First-principles data

| formula | space group | case | theory | remark | ⁶⁹Ga isotropic hyperfine coupling [MHz] | ⁶⁹Ga anisotropic hyperfine parameter b (A∥ = a + 2b) [MHz] |
|---|---|---|---|---|---|---|
| wurtzite GaN | P63mc | Ge on Ga's site next to a vacancy of Ga, charge -1, spin 1/2, about Cs symmetry, nucleus: Ga with 4 N at 1.92 to 1.98 Å, 1.92 Å from the atom with the most spin, mean of 2 alike | PBEsol on HSE06 geometries | the isotropic part lacks core polarization | -71.4 | 1.10 |